| Compound | Space group | Functional | Result |
|---|---|---|---|
| Ba2Sn | Fm-3m | r2SCAN | electron density of states mass 3.6 m_e; effective density of conduction states at 300 K 1.7e+20 per cm³; distance to the next conduction band 0.86 eV; hole mass 1.0 m_e; hole density of states mass 4.5 m_e; effective density of valence states at 300 K 2.4e+20 per cm³ |
| C18H14F2N2Si | P-1, triclinic | r2SCAN+rVV10 | electron density of states mass 7.1 m_e; effective density of conduction states at 300 K 4.7e+20 per cm³; distance to the next conduction band 0.10 eV; hole mass 16 m_e; hole density of states mass 9.1 m_e; effective density of valence states at 300 K 6.8e+20 per cm³ |
| K3Yb(BO3)2 | Pnnm | r2SCAN | electron density of states mass 10 m_e; effective density of conduction states at 300 K 7.9e+20 per cm³; distance to the next conduction band of its spin 0.00 eV; distance to the conduction bottom of the other spin 3.08 eV; hole mass 5.0 m_e; hole density of states mass 5.9 m_e |
| RbScSiO4 | P21/m, monoclinic | r2SCAN | electron density of states mass 2.5 m_e; effective density of conduction states at 300 K 1e+20 per cm³; distance to the next conduction band 0.22 eV; hole mass 3.4 m_e; hole density of states mass 9.4 m_e; effective density of valence states at 300 K 7.3e+20 per cm³ |
| CaPdF5 | C2/c | r2SCAN | electron density of states mass 3.5 m_e; effective density of conduction states at 300 K 1.7e+20 per cm³; distance to the next conduction band of its spin 0.25 eV; hole mass 1.4 m_e; hole density of states mass 5.1 m_e; effective density of valence states at 300 K 2.8e+20 per cm³ |
| europium(III) molybdate | C2/c, monoclinic | r2SCAN | electron density of states mass 15 m_e; effective density of conduction states at 300 K 1.4e+21 per cm³; distance to the next conduction band of its spin 0.00 eV; distance to the conduction bottom of the other spin 3.16 eV; hole mass 10 m_e; hole density of states mass 7.3 m_e |
| CsTiP2S8 | Cc, monoclinic | r2SCAN+rVV10 | electron density of states mass 14 m_e; effective density of conduction states at 300 K 1.3e+21 per cm³; distance to the next conduction band 0.00 eV; hole mass 4.2 m_e; hole density of states mass 4.1 m_e; effective density of valence states at 300 K 2.1e+20 per cm³ |
| K2CdZn2O4 | C2/m | r2SCAN | electron density of states mass 0.36 m_e; effective density of conduction states at 300 K 5.5e+18 per cm³; distance to the next conduction band 2.90 eV; hole mass 2.0 m_e; hole density of states mass 8.7 m_e; effective density of valence states at 300 K 6.4e+20 per cm³ |
| CaB8O11(OH)4 | P21, monoclinic | r2SCAN | electron density of states mass 0.66 m_e; effective density of conduction states at 300 K 1.3e+19 per cm³; distance to the next conduction band 1.13 eV; hole mass 4.8 m_e; hole density of states mass 6.1 m_e; effective density of valence states at 300 K 3.7e+20 per cm³ |
| Cs2PtHgH6 | P-3m1, trigonal | r2SCAN | electron density of states mass 2.0 m_e; effective density of conduction states at 300 K 7.2e+19 per cm³; distance to the next conduction band 0.66 eV; hole mass 1.1 m_e; hole density of states mass 3.0 m_e; effective density of valence states at 300 K 1.3e+20 per cm³ |
| K2Na4Ge2O7 | P21, monoclinic | r2SCAN | electron density of states mass 0.44 m_e; effective density of conduction states at 300 K 7.3e+18 per cm³; distance to the next conduction band 0.05 eV; hole mass 34 m_e; hole density of states mass 21 m_e; effective density of valence states at 300 K 2.5e+21 per cm³ |
| K3HoSi3O9 | Pmn21, orthorhombic | r2SCAN | electron density of states mass 0.62 m_e; effective density of conduction states at 300 K 1.2e+19 per cm³; distance to the next conduction band 0.43 eV; hole mass 8.8 m_e; hole density of states mass 8.5 m_e; effective density of valence states at 300 K 6.2e+20 per cm³ |
| Fe2(NH3)10OCl4·8NH3 | P-1, triclinic | r2SCAN+U+rVV10 | electron density of states mass 22 m_e; effective density of conduction states at 300 K 2.6e+21 per cm³; distance to the next conduction band of its spin 0.13 eV; hole density of states mass 16 m_e; effective density of valence states at 300 K 1.6e+21 per cm³; distance to the next valence band of its spin 0.22 eV |
| LiCe2GaS5 | Cmc21, orthorhombic | r2SCAN | electron density of states mass 0.80 m_e; effective density of conduction states at 300 K 1.8e+19 per cm³; distance to the next conduction band of its spin 0.20 eV; distance to the conduction bottom of the other spin 0.18 eV; hole mass 41 m_e; hole density of states mass 13 m_e |
| C14H2F10N2 | P21/c, monoclinic | r2SCAN+rVV10 | electron density of states mass 4.9 m_e; effective density of conduction states at 300 K 2.7e+20 per cm³; distance to the next conduction band 0.00 eV; hole mass 21 m_e; hole density of states mass 14 m_e; effective density of valence states at 300 K 1.2e+21 per cm³ |
| C10H14N8O4S2 | P21/c, monoclinic | r2SCAN+rVV10 | electron density of states mass 3.7 m_e; effective density of conduction states at 300 K 1.8e+20 per cm³; distance to the next conduction band 0.00 eV; hole mass 6.1 m_e; hole density of states mass 11 m_e; effective density of valence states at 300 K 9e+20 per cm³ |
| TlP5 | Pmc21 | r2SCAN | electron density of states mass 1.4 m_e; effective density of conduction states at 300 K 4.2e+19 per cm³; distance to the next conduction band 0.25 eV; hole mass 1.5 m_e; hole density of states mass 2.7 m_e; effective density of valence states at 300 K 1.1e+20 per cm³ |
| Li2TlPuCl8 | Cmmm, orthorhombic | r2SCAN+rVV10 | electron density of states mass 0.47 m_e; effective density of conduction states at 300 K 8.1e+18 per cm³; distance to the next conduction band of its spin 0.89 eV; distance to the conduction bottom of the other spin 0.07 eV; hole density of states mass 21 m_e; effective density of valence states at 300 K 2.5e+21 per cm³ |
| BaAgZrF7 | Pnma | r2SCAN | electron density of states mass 0.72 m_e; effective density of conduction states at 300 K 1.5e+19 per cm³; distance to the next conduction band 0.40 eV; hole mass 37 m_e; hole density of states mass 21 m_e; effective density of valence states at 300 K 2.4e+21 per cm³ |
| CsRb2KCl4 | P2/m, monoclinic | r2SCAN+rVV10 | electron density of states mass 0.43 m_e; effective density of conduction states at 300 K 7.2e+18 per cm³; distance to the next conduction band 0.74 eV; hole mass 3.8 m_e; hole density of states mass 12 m_e; effective density of valence states at 300 K 1e+21 per cm³ |
| CdCl2-type cadmium dibromide | - | r2SCAN+rVV10 | electron density of states mass 0.29 m_e; effective density of conduction states at 300 K 3.8e+18 per cm³; distance to the next conduction band 2.41 eV; hole mass 1.4 m_e; hole density of states mass 8.8 m_e; effective density of valence states at 300 K 6.5e+20 per cm³ |
| CsKCo2Cl8 | P-1, triclinic | r2SCAN+U+rVV10 | electron density of states mass 13 m_e; effective density of conduction states at 300 K 1.2e+21 per cm³; distance to the next conduction band of its spin 0.00 eV; hole mass 7.9 m_e; hole density of states mass 8.6 m_e; effective density of valence states at 300 K 6.3e+20 per cm³ |
| Pr3OsO7 | Cmcm, orthorhombic | r2SCAN | electron density of states mass 2.4 m_e; effective density of conduction states at 300 K 9.4e+19 per cm³; distance to the next conduction band of its spin 0.00 eV; hole mass 16 m_e; hole density of states mass 15 m_e; effective density of valence states at 300 K 1.5e+21 per cm³ |
| MgMnCr4Se8 | F-43m, cubic | r2SCAN | electron density of states mass 0.85 m_e; effective density of conduction states at 300 K 2e+19 per cm³; distance to the next conduction band of its spin 0.08 eV; distance to the conduction bottom of the other spin 0.65 eV; hole mass 2.4 m_e; hole density of states mass 3.5 m_e |